Li2MnCl4 (Cmmm), double counting: following, kelvin: 600 by PBEsol+DMFT at 600 K -> magnetic ions' share of the states at the poorer edge of the gap by DMFT, taken as 0 if there is no gap or a wide band sets it 48 %, mean lasting moment of the Mn atoms by DMFT 4.9 μB
Rb3V2Br9 (P6_3/mmc), u: 4.8, double counting: following, kelvin: 600 by PBEsol+DMFT at 600 K with U = 4.8 eV -> magnetic ions' share of the states at the poorer edge of the gap by DMFT, taken as 0 if there is no gap or a wide band sets it 79 %